DFT results

According to r2SCAN with half a core hole, an O atom (of a hydroxyl; neighbours In at 2.18 Å (which has 6 O), In at 2.35 Å (6 O), In at 2.36 Å (6 O); H at 0.974 Å; 0.97 Å from the defect) at interstitial H (charge +1; as a hydroxyl; nearest metals In at 2.7 Å, In at 2.8 Å, In at 2.9 Å, In at 2.9 Å and In at 3.0 Å) in amorphous In-Ga-Zn oxide (In:Ga:Zn = 2:3:1) (1 eV broadening, energy scale calibrated to ZnO's measured peak) (remark: not checked against measurements; a learned potential made the glass) has a peak cross-section of the O K-edge absorption (1st of 4 peaks) of 0.81 Mb, a peak cross-section of the O K-edge absorption (2nd of 4 peaks) of 0.99 Mb, a peak cross-section of the O K-edge absorption (3rd of 4 peaks) of 1.45 Mb and a peak cross-section of the O K-edge absorption (4th of 4 peaks) of 0.68 Mb.
At the r2SCAN+rVV10 level, wurtzite GaN alloyed with Zn and Ge at 12.5% and 12.5% of the cation sites, respectively (fully relaxed Ga₃₆Zn₆Ge₆N₄₈ supercell, one special quasi-random structure) (remark: this method missed its lab check) shows an optical permittivity perpendicular to c of 5.60 and an optical permittivity along c of 5.80.
At the transition-state theory on r2SCAN+rVV10 level, the etch step CH2F2(g) → CH2F (on 1 Al and 1 O) + F (on 1 Al) (CH2F2 breaking its C-F bond) on bare surface of noncrystalline Al₂O₃ (simulation cell of 1.11 nm²) (remark: not checked against measurements; one patch of a glass that a learned potential made) shows a log10 of the rate of crossing the barrier in s⁻¹ (from the gas at 1 Torr, per free site, 250 °C) of -1.2, a log10 of the rate of crossing the barrier in s⁻¹ (from the gas at 1 Torr, per free site, 600 °C) of 0.2, a log10 of the rate constant of crossing the barrier in s⁻¹ (from the adsorbed state, 25 °C) of -4.8, a log10 of the rate constant of crossing the barrier in s⁻¹ (from the adsorbed state, 250 °C) of 2.7 and a log10 of the rate constant of crossing the barrier in s⁻¹ (from the adsorbed state, 600 °C) of 6.7.
At the rev-vdW-DF2//r2SCAN+rVV10 level, the reaction Mn(OH)* + Cl* + H2O(g) → Mn(OH)2* + HCl(g) at a top Mn atom (originally bonded to 5 Cl) on MnCl2(10-14) (1.58 nm² cell) (remark: not checked against measurements) shows a reaction energy of the ligand's uptake of 0.48 eV.
According to r²SCAN, the clean Σ9 (114)[11̄0] symmetric tilt boundary of fcc Cu (uniaxial strain along the GB normal at 0 K with no lateral strain, 54-site bicrystal supercell, shortest dimension 2.5 Å, 12 Å between GBs, E_cut = 450 eV, zero strain at the clean bicrystal length, positive in tension) (remark: a lower structure of the boundary may exist; the cell's two boundaries interact; not fully relaxed) has a normal stress (at 15.75% strain) of 10.7 GPa, a normal stress (at 16.5% strain) of 11.0 GPa and a normal stress (at 18% strain) of 10.8 GPa.
According to r²SCAN, Si substituting for Ga adjacent to In substituting for Ga in monoclinic gallium sesquioxide (charge +1, at a 6-fold site of Ga and a 4-fold site of Ga, C1 symmetry, local vibrational mode: the 4th highest of 4, mostly of atoms other than the defect's Si) (remark: may lie within the host's longitudinal optical band) has a share of the mode's kinetic energy (on an O 1.66 Å from the defect's Si) of 0.40, a share of the mode's kinetic energy (on an O 1.64 Å from the defect's Si, the higher in share of 2 such) of 0.21, a share of the mode's kinetic energy (on an O 1.65 Å from the defect's Si) of 0.20, a share of the mode's kinetic energy (on an O 1.64 Å from the defect's Si, the lower in share of 2 such) of 0.07 and a share of the mode's kinetic energy (on the defect's Si) of 0.05.
According to PBEsol on rescaled r2SCAN geometries, a free-standing 0.42 nm thick (110) film of PtAl2 (Fm-3m) (2 atomic layers) (remark: not checked against measurements) has an excess energy over the bulk crystal (0 K) of 0.802 eV/atom and an excess energy per nominal surface area (0 K) of 1.57 J/m².
At the HSE06 level, Au on Ge's site in α-quartz GeO2 (P3121) (remark: spin-orbit coupling matters here, and is left out; less sure for a partly filled d or f shell; the host's gap may be too narrow) shows a transition level above valence band (0/-1) of 2.35 eV and a transition level below conduction band (0/-1) of 3.24 eV.